A Ga atom (neighbours O at 1.84, 1.85, 1.85 and 1.88 Å; nearest metal Zn at 2.92 Å; 2.62 Å from the defect) at interstitial H (charge 0; as H on metal; nearest metals Zn at 1.7 Å, Ga at 2.1 Å, Ga at 2.6 Å, In at 2.9 Å and In at 3.3 Å) in a-InGaZnO4 (cooling rate 3 K/ps) was studied in LAK on r²SCAN geometries (remark: a learned potential made the glass; the structure isn't a minimum in HSE06; this form is never the stable one in HSE06), where its spin-up minus spin-down s-electron count in the atomic PAW sphere equals -0.002 electrons, its p-projected spin density integrated over the atomic PAW sphere equals -0.004 electrons and its atomic d spin population ρd within the PAW radius equals -0.001 electrons.